Formula & Space group & System & Functional & Volume [Å³/atom] \\
\hline
Rb2K2CdBi2 & R-3m, rhombohedral & biaxial ε_∥ = -1%, (10-10) plane & r²SCAN & 48.7 \\